Relaxed structures from a DFT study of interstitial Ni at the 30° Shockley partial in Ge (Fd-3m)

They can include metastable forms and reference structures, such as a clean host or a free molecule. Learned potentials proposed many of the starting structures, and made any amorphous part.

The defect in the dipole's cell (Ge576Ni), relaxed in r2SCAN:
577
Lattice="21.4749 -19.7064 0.976 20.3655 19.7064 -0.8394 0 0 16.0607" pbc="T T T"
Ge 12.516 9.417 -0.333
Ge 28.772 10.257 -0.284
Ge 17.226 6.144 -0.161
Ge 26.493 6.967 -0.197
Ge 26.472 9.416 -0.202
Ge 14.854 10.235 -0.211
Ge 14.881 12.706 -0.184
Ge 21.941 2.862 -0.058
Ge 17.279 3.686 -0.095
Ge 24.186 6.149 -0.144
Ge 19.547 6.959 -0.135
Ge 19.527 9.418 -0.148
Ge 21.846 10.237 -0.146
Ge 21.853 12.694 -0.114
Ge 17.221 13.517 -0.12
Ge 24.169 13.515 -0.143
Ge 24.206 15.971 -0.074
Ge 17.28 15.979 -0.039
Ge 19.62 16.809 -0.019
Ge 19.744 -0.416 0.083
Ge 15.2 0.403 0.072
Ge 22.041 0.406 0.057
Ge 12.935 -0.431 0.153
Ge 12.971 -2.901 0.286
Ge 26.879 -2.833 0.261
Ge 29.325 -6.959 0.431
Ge 10.748 -6.301 0.459
Ge 31.662 -6.111 0.545
Ge 10.741 -3.895 0.459
Ge 31.684 -3.616 0.471
Ge 8.411 -7.02 0.583
Ge 6.142 -2.895 0.702
Ge 34.046 -2.834 0.891
Ge 6.202 -0.41 0.878
Ge 3.946 0.428 0.978
Ge 41.292 -0.425 1.112
Ge 39.008 0.417 1.173
Ge 4.231 2.885 1.204
Ge 34.259 -0.381 1.344
Ge 6.601 3.684 1.283
Ge 6.647 6.151 1.371
Ge 34.565 3.778 1.49
Ge 34.587 6.215 1.536
Ge 8.997 6.935 1.584
Ge 11.349 10.256 1.647
Ge 32.26 3.015 1.708
Ge 13.713 6.133 1.749
Ge 29.958 7.017 1.666
Ge 29.944 9.454 1.692
Ge 9.599 -0.654 1.794
Ge 11.435 2.808 1.754
Ge 13.755 3.668 1.832
Ge 27.666 6.163 1.799
Ge 16.041 6.958 1.83
Ge 16.03 9.422 1.81
Ge 25.314 10.23 1.816
Ge 25.314 12.679 1.844
Ge 18.458 2.863 1.937
Ge 25.411 2.889 1.914
Ge 20.77 3.683 1.939
Ge 27.709 3.709 1.851
Ge 20.713 6.139 1.882
Ge 23.025 6.96 1.868
Ge 23.002 9.413 1.857
Ge 18.359 10.237 1.856
Ge 18.376 12.699 1.89
Ge 20.702 13.519 1.904
Ge 30.079 -0.346 1.963
Ge 25.537 0.439 1.998
Ge 20.753 15.978 1.98
Ge 23.076 16.807 1.958
Ge 16.287 -0.42 2.134
Ge 23.249 -0.414 2.054
Ge 11.749 0.382 2.133
Ge 18.586 0.409 2.09
Ge 18.762 -16.816 2.193
Ge 21.085 -15.987 2.172
Ge 21.136 -13.528 2.247
Ge 21.075 -3.686 2.213
Ge 16.422 -2.875 2.225
Ge 23.392 -2.869 2.218
Ge 16.528 -12.682 2.304
Ge 23.463 -12.711 2.264
Ge 23.479 -10.25 2.297
Ge 16.528 -10.232 2.331
Ge 18.839 -9.416 2.292
Ge 25.809 -9.442 2.346
Ge 18.817 -6.962 2.28
Ge 25.799 -6.98 2.321
Ge 14.174 -6.164 2.346
Ge 21.13 -6.143 2.27
Ge 14.13 -3.71 2.291
Ge 28.07 -3.699 2.293
Ge 30.393 -2.76 2.334
Ge 32.237 0.658 2.337
Ge 28.125 -6.159 2.41
Ge 9.582 -3.01 2.433
Ge 30.493 -10.285 2.516
Ge 11.897 -9.457 2.455
Ge 11.883 -7.019 2.479
Ge 32.847 -6.966 2.586
Ge 7.256 -6.216 2.611
Ge 7.277 -3.778 2.655
Ge 35.191 -6.165 2.79
Ge 7.578 0.374 2.802
Ge 35.233 -3.696 2.883
Ge 37.606 -2.898 2.955
Ge 2.829 -0.426 2.978
Ge 0.545 0.416 3.04
Ge 37.89 -0.438 3.174
Ge 35.635 0.404 3.267
Ge 7.801 2.821 3.273
Ge 35.696 2.89 3.444
Ge 10.177 6.076 3.627
Ge 33.43 7.015 3.564
Ge 10.172 3.58 3.688
Ge 31.096 3.892 3.683
Ge 31.092 6.297 3.686
Ge 12.513 6.932 3.73
Ge 12.518 9.415 3.685
Ge 28.789 10.24 3.731
Ge 26.505 6.973 3.817
Ge 26.478 9.423 3.813
Ge 14.853 10.239 3.806
Ge 14.874 12.712 3.836
Ge 14.95 2.853 3.885
Ge 28.869 2.89 3.855
Ge 17.272 3.679 3.923
Ge 24.249 3.694 3.926
Ge 17.218 6.139 3.855
Ge 24.198 6.148 3.873
Ge 19.541 6.957 3.881
Ge 19.525 9.416 3.866
Ge 21.845 10.237 3.868
Ge 21.86 12.696 3.899
Ge 17.214 13.518 3.902
Ge 24.179 13.515 3.87
Ge 24.226 15.974 3.935
Ge 28.897 0.41 3.971
Ge 21.95 2.865 3.956
Ge 17.27 15.98 3.986
Ge 19.607 16.808 4.004
Ge 19.794 -0.412 4.086
Ge 26.617 -0.383 4.056
Ge 15.074 0.401 4.121
Ge 22.092 0.41 4.06
Ge 22.218 -16.818 4.172
Ge 17.633 -15.978 4.224
Ge 24.558 -15.989 4.196
Ge 17.595 -3.694 4.232
Ge 19.897 -2.868 4.205
Ge 12.767 -0.456 4.232
Ge 17.671 -13.521 4.292
Ge 24.618 -13.528 4.276
Ge 19.986 -12.701 4.265
Ge 26.959 -12.719 4.343
Ge 19.994 -10.242 4.297
Ge 15.368 -9.42 4.349
Ge 22.315 -9.427 4.301
Ge 15.347 -6.97 4.341
Ge 22.296 -6.967 4.288
Ge 24.626 -6.171 4.319
Ge 17.653 -6.148 4.288
Ge 24.573 -3.714 4.251
Ge 12.972 -2.903 4.308
Ge 26.866 -2.822 4.278
Ge 13.069 -10.261 4.43
Ge 26.987 -10.25 4.369
Ge 29.337 -6.948 4.449
Ni 29.299 -3.029 4.399
Ge 29.326 -9.434 4.493
Ge 10.701 -6.172 4.484
Ge 10.684 -3.709 4.491
Ge 31.701 -3.626 4.479
Ge 8.407 -7.02 4.6
Ge 31.681 -6.111 4.553
Ge 6.185 -2.925 4.708
Ge 6.399 -0.459 4.824
Ge 34.07 -2.834 4.886
Ge 4.097 0.407 4.941
Ge 32.298 0.638 4.901
Ge 41.224 -0.425 5.172
Ge 38.938 0.415 5.245
Ge 4.254 2.876 5.207
Ge 34.441 -0.405 5.252
Ge 6.615 3.676 5.278
Ge 6.657 6.146 5.375
Ge 34.581 3.776 5.474
Ge 34.591 6.213 5.546
Ge 32.285 2.989 5.589
Ge 9.003 6.934 5.593
Ge 29.953 7.021 5.734
Ge 29.943 9.457 5.735
Ge 11.349 10.257 5.665
Ge 11.404 2.791 5.785
Ge 13.702 6.12 5.77
Ge 27.661 6.162 5.821
Ge 16.034 6.949 5.846
Ge 16.028 9.415 5.823
Ge 25.312 10.227 5.833
Ge 30.263 -0.392 5.902
Ge 18.463 2.864 5.949
Ge 25.409 2.882 5.944
Ge 13.738 3.65 5.854
Ge 27.704 3.71 5.858
Ge 20.715 6.14 5.894
Ge 23.027 6.959 5.88
Ge 23.001 9.412 5.871
Ge 18.359 10.231 5.871
Ge 18.38 12.693 5.901
Ge 25.308 12.675 5.866
Ge 20.707 13.517 5.915
Ge 20.773 3.684 5.952
Ge 20.762 15.976 5.987
Ge 23.087 16.809 5.964
Ge 16.325 -0.421 6.098
Ge 23.224 -0.416 6.103
Ge 18.614 0.41 6.072
Ge 25.507 0.429 6.071
Ge 18.75 -16.817 6.216
Ge 21.076 -15.986 6.195
Ge 21.068 -3.688 6.224
Ge 16.427 -2.876 6.231
Ge 23.382 -2.872 6.23
Ge 21.131 -13.528 6.267
Ge 16.531 -12.682 6.314
Ge 23.457 -12.708 6.283
Ge 16.527 -10.233 6.346
Ge 23.478 -10.248 6.314
Ge 18.838 -9.417 6.309
Ge 18.813 -6.963 6.299
Ge 25.805 -6.98 6.348
Ge 21.126 -6.145 6.288
Ge 14.136 -3.713 6.312
Ge 11.574 0.355 6.257
Ge 11.897 -9.462 6.442
Ge 25.81 -9.442 6.366
Ge 11.887 -7.025 6.442
Ge 14.18 -6.167 6.354
Ge 28.138 -6.172 6.438
Ge 28.124 -3.712 6.383
Ge 30.494 -10.287 6.53
Ge 30.49 -2.806 6.494
Ge 32.846 -6.967 6.599
Ge 7.248 -6.222 6.632
Ge 9.549 -2.999 6.582
Ge 7.254 -3.786 6.704
Ge 35.184 -6.16 6.814
Ge 35.222 -3.688 6.907
Ge 2.897 -0.424 6.935
Ge 7.391 0.412 6.927
Ge 37.585 -2.887 6.977
Ge 0.611 0.417 7.008
Ge 37.738 -0.417 7.239
Ge 9.528 -0.647 7.257
Ge 7.764 2.844 7.307
Ge 35.437 0.452 7.358
Ge 35.653 2.918 7.472
Ge 10.167 6.081 7.647
Ge 33.433 7.014 7.577
Ge 10.154 3.588 7.709
Ge 31.154 3.702 7.682
Ge 31.139 6.165 7.692
Ge 12.507 6.932 7.748
Ge 12.517 9.414 7.702
Ge 28.771 10.256 7.747
Ge 26.493 6.965 7.835
Ge 26.472 9.414 7.829
Ge 14.855 10.234 7.819
Ge 14.883 12.705 7.845
Ge 29.073 0.447 7.927
Ge 14.965 2.852 7.897
Ge 28.866 2.896 7.861
Ge 17.279 3.687 7.936
Ge 24.242 3.693 7.945
Ge 17.225 6.145 7.869
Ge 24.187 6.146 7.892
Ge 19.546 6.96 7.895
Ge 19.526 9.418 7.882
Ge 21.845 10.237 7.884
Ge 21.853 12.695 7.917
Ge 17.222 13.517 7.91
Ge 24.168 13.516 7.887
Ge 26.763 -0.395 8.044
Ge 21.942 2.862 7.973
Ge 17.281 15.978 7.989
Ge 24.205 15.972 7.955
Ge 19.621 16.809 8.01
Ge 19.745 -0.416 8.115
Ge 15.2 0.404 8.102
Ge 22.043 0.405 8.089
Ge 22.233 -16.818 8.179
Ge 17.613 -15.982 8.245
Ge 24.571 -15.992 8.2
Ge 17.588 -3.692 8.249
Ge 19.891 -2.871 8.22
Ge 12.935 -0.43 8.183
Ge 17.66 -13.523 8.31
Ge 24.624 -13.531 8.284
Ge 19.979 -12.703 8.283
Ge 19.994 -10.244 8.312
Ge 22.315 -9.425 8.317
Ge 22.299 -6.964 8.301
Ge 17.641 -6.148 8.305
Ge 24.623 -6.149 8.331
Ge 24.571 -3.687 8.256
Ge 12.97 -2.901 8.316
Ge 26.888 -2.843 8.295
Ge 26.966 -12.73 8.354
Ge 26.987 -10.261 8.385
Ge 13.051 -10.245 8.446
Ge 15.362 -9.427 8.365
Ge 15.335 -6.976 8.359
Ge 29.327 -9.454 8.515
Ge 29.329 -6.975 8.474
Ge 10.748 -6.301 8.489
Ge 10.741 -3.895 8.489
Ge 8.411 -7.02 8.614
Ge 31.668 -6.13 8.571
Ge 31.701 -3.64 8.557
Ge 6.142 -2.895 8.732
Ge 34.061 -2.838 8.928
Ge 6.202 -0.41 8.909
Ge 3.945 0.427 9.008
Ge 41.292 -0.425 9.141
Ge 39.007 0.417 9.202
Ge 4.231 2.885 9.235
Ge 6.602 3.684 9.315
Ge 34.262 -0.385 9.38
Ge 6.648 6.15 9.403
Ge 34.561 3.771 9.523
Ge 34.583 6.209 9.567
Ge 8.998 6.931 9.617
Ge 32.256 3.001 9.74
Ge 29.957 7.013 9.696
Ge 29.943 9.452 9.722
Ge 11.35 10.258 9.682
Ge 9.599 -0.654 9.824
Ge 11.435 2.808 9.785
Ge 13.714 6.132 9.781
Ge 27.666 6.158 9.829
Ge 16.03 9.422 9.841
Ge 25.313 10.231 9.846
Ge 25.417 2.87 9.949
Ge 13.756 3.667 9.864
Ge 27.71 3.703 9.88
Ge 20.713 6.138 9.912
Ge 16.041 6.958 9.86
Ge 23.024 6.961 9.899
Ge 23.002 9.414 9.888
Ge 18.359 10.238 9.887
Ge 18.376 12.699 9.921
Ge 25.313 12.68 9.874
Ge 20.702 13.52 9.935
Ge 30.091 -0.395 10.029
Ge 25.55 0.413 10.039
Ge 18.458 2.863 9.967
Ge 20.77 3.682 9.969
Ge 20.753 15.978 10.01
Ge 23.076 16.807 9.988
Ge 23.252 -0.418 10.085
Ge 18.586 0.408 10.12
Ge 18.763 -16.816 10.222
Ge 21.086 -15.986 10.202
Ge 21.069 -3.69 10.238
Ge 23.382 -2.873 10.242
Ge 16.287 -0.421 10.163
Ge 11.749 0.381 10.164
Ge 21.137 -13.527 10.278
Ge 16.525 -12.686 10.335
Ge 23.464 -12.709 10.295
Ge 23.48 -10.247 10.328
Ge 18.837 -9.418 10.323
Ge 18.814 -6.964 10.31
Ge 21.127 -6.146 10.3
Ge 14.129 -3.71 10.321
Ge 28.083 -3.68 10.347
Ge 16.422 -2.876 10.254
Ge 16.525 -10.236 10.362
Ge 25.81 -9.435 10.377
Ge 25.799 -6.97 10.357
Ge 14.174 -6.164 10.376
Ge 28.128 -6.148 10.442
Ge 30.402 -2.82 10.441
Ge 32.238 0.644 10.381
Ge 11.896 -9.459 10.485
Ge 11.883 -7.02 10.509
Ge 9.582 -3.01 10.463
Ge 30.496 -10.291 10.552
Ge 32.849 -6.963 10.62
Ge 7.255 -6.215 10.641
Ge 7.277 -3.777 10.686
Ge 35.196 -6.168 10.821
Ge 7.577 0.373 10.833
Ge 35.252 -3.701 10.915
Ge 37.616 -2.896 10.986
Ge 2.829 -0.426 11.008
Ge 0.545 0.417 11.069
Ge 37.894 -0.437 11.205
Ge 35.638 0.402 11.302
Ge 7.801 2.82 11.304
Ge 35.697 2.888 11.476
Ge 33.429 7.014 11.594
Ge 10.173 3.578 11.719
Ge 31.098 3.887 11.714
Ge 10.178 6.073 11.659
Ge 31.091 6.294 11.716
Ge 12.519 9.416 11.719
Ge 12.513 6.932 11.762
Ge 26.503 6.976 11.843
Ge 26.477 9.425 11.841
Ge 14.854 10.238 11.838
Ge 28.789 10.24 11.76
Ge 14.951 2.851 11.915
Ge 28.869 2.892 11.885
Ge 17.218 6.139 11.885
Ge 24.198 6.145 11.901
Ge 19.541 6.957 11.911
Ge 19.525 9.416 11.896
Ge 21.844 10.239 11.898
Ge 14.876 12.711 11.869
Ge 21.859 12.697 11.929
Ge 17.216 13.518 11.933
Ge 24.179 13.516 11.9
Ge 28.903 0.418 12.01
Ge 21.949 2.864 11.985
Ge 17.272 3.679 11.953
Ge 24.25 3.689 11.953
Ge 17.274 15.98 12.019
Ge 24.225 15.974 11.965
Ge 19.609 16.809 12.035
Ge 19.794 -0.413 12.116
Ge 26.638 -0.416 12.099
Ge 22.092 0.409 12.089
Ge 22.218 -16.817 12.202
Ge 24.559 -15.988 12.226
Ge 19.896 -2.869 12.233
Ge 15.075 0.4 12.151
Ge 17.634 -15.979 12.255
Ge 17.671 -13.521 12.322
Ge 24.619 -13.526 12.306
Ge 19.986 -12.701 12.295
Ge 19.994 -10.243 12.327
Ge 22.314 -9.426 12.331
Ge 22.293 -6.968 12.317
Ge 24.615 -6.154 12.347
Ge 17.652 -6.148 12.318
Ge 17.594 -3.695 12.262
Ge 24.559 -3.695 12.276
Ge 12.973 -2.903 12.339
Ge 26.874 -2.865 12.317
Ge 12.767 -0.456 12.262
Ge 26.959 -12.717 12.374
Ge 26.986 -10.246 12.4
Ge 15.368 -9.42 12.379
Ge 15.346 -6.971 12.372
Ge 13.068 -10.262 12.46
Ge 29.326 -9.433 12.525
Ge 29.335 -6.947 12.478
Ge 10.701 -6.171 12.514
Ge 10.684 -3.709 12.521
Ge 31.69 -3.597 12.517
Ge 8.407 -7.02 12.63
Ge 31.674 -6.093 12.579
Ge 6.185 -2.925 12.739
Ge 34.08 -2.855 12.915
Ge 6.399 -0.459 12.855
Ge 32.31 0.64 12.947
Ge 4.097 0.407 12.972
Ge 41.227 -0.425 13.203
Ge 4.254 2.876 13.237
Ge 34.448 -0.42 13.283
Ge 38.941 0.416 13.277
Ge 6.616 3.676 13.308
Ge 6.657 6.146 13.405
Ge 34.585 3.779 13.505
Ge 32.29 2.993 13.621
Ge 34.592 6.216 13.576
Ge 9.003 6.934 13.623
Ge 11.347 10.268 13.693
Ge 11.405 2.789 13.816
Ge 13.703 6.119 13.8
Ge 27.658 6.17 13.847
Ge 29.953 7.022 13.763
Ge 29.943 9.458 13.764
Ge 30.263 -0.364 13.94
Ge 13.739 3.648 13.884
Ge 27.699 3.719 13.881
Ge 20.715 6.139 13.924
Ge 16.034 6.949 13.877
Ge 23.026 6.961 13.907
Ge 16.029 9.415 13.855
Ge 23.001 9.413 13.9
Ge 18.359 10.231 13.902
Ge 25.312 10.227 13.862
Ge 18.381 12.693 13.933
Ge 25.308 12.676 13.896
Ge 20.707 13.518 13.946
Ge 18.463 2.864 13.979
Ge 25.41 2.876 13.97
Ge 20.773 3.683 13.981
Ge 20.763 15.976 14.019
Ge 23.088 16.808 13.995
Ge 16.325 -0.422 14.128
Ge 23.222 -0.417 14.133
Ge 18.614 0.41 14.101
Ge 25.509 0.42 14.097
Ge 18.753 -16.816 14.247
Ge 21.078 -15.984 14.225
Ge 21.133 -13.524 14.297
Ge 16.532 -12.681 14.344
Ge 23.46 -12.702 14.314
Ge 23.482 -10.24 14.344
Ge 18.838 -9.417 14.34
Ge 18.812 -6.963 14.33
Ge 21.125 -6.146 14.318
Ge 14.137 -3.713 14.343
Ge 21.063 -3.69 14.256
Ge 16.429 -2.877 14.262
Ge 23.373 -2.871 14.259
Ge 11.575 0.355 14.287
Ge 16.527 -10.232 14.376
Ge 25.813 -9.426 14.395
Ge 25.807 -6.959 14.371
Ge 14.18 -6.166 14.384
Ge 28.102 -3.656 14.368
Ge 30.437 -2.799 14.442
Ge 11.897 -9.46 14.472
Ge 11.888 -7.024 14.472
Ge 28.139 -6.13 14.454
Ge 30.495 -10.286 14.559
Ge 32.839 -6.95 14.632
Ge 9.549 -2.999 14.613
Ge 7.248 -6.222 14.662
Ge 7.254 -3.786 14.734
Ge 35.184 -6.158 14.845
Ge 35.228 -3.687 14.942
Ge 37.588 -2.886 15.009
Ge 2.898 -0.424 14.966
Ge 0.612 0.417 15.04
Ge 7.391 0.412 14.957
Ge 9.528 -0.648 15.288
Ge 37.742 -0.416 15.27
Ge 7.764 2.844 15.337
Ge 35.44 0.451 15.385
Ge 35.655 2.918 15.501
Ge 33.434 7.018 15.607
Ge 10.154 3.588 15.739
Ge 31.157 3.712 15.711
Ge 10.167 6.082 15.677
Ge 31.141 6.172 15.721
Ge 12.507 6.934 15.775
Ge 29.062 0.484 15.94
Ge 14.966 2.851 15.927
Ge 28.862 2.923 15.883
Ge 24.24 3.698 15.967
Ge 26.76 -0.383 16.078
Ge 22.234 -16.817 16.21
Ge 24.572 -15.991 16.23
Ge 17.614 -15.981 16.275
Ge 17.661 -13.522 16.34
Ge 24.625 -13.53 16.314
Ge 19.98 -12.702 16.313
Ge 19.995 -10.242 16.343
Ge 22.316 -9.423 16.348
Ge 22.301 -6.963 16.332
Ge 17.642 -6.147 16.336
Ge 17.589 -3.692 16.281
Ge 24.567 -3.682 16.287
Ge 19.893 -2.87 16.254
Ge 26.966 -12.727 16.382
Ge 26.988 -10.256 16.411
Ge 15.363 -9.425 16.395
Ge 15.336 -6.975 16.39
Ge 24.624 -6.145 16.36
Ge 13.052 -10.242 16.476
Ge 29.326 -9.442 16.537
